We ran DFT-PBEsol on Fe-site Zn (Zn_Fe) (site 2 of 3) in Hf₆Fe₅Ni (space group C2/m, no. 12) (1 in 10) and found that its density of states N(E) averaged over approximately EF ± 0.4 eV is 0.734 states/eV per atom, its net spin magnetisation per cell is 0.000 Bohr magnetons and its maximum local spin moment is 0.000 Bohr magnetons.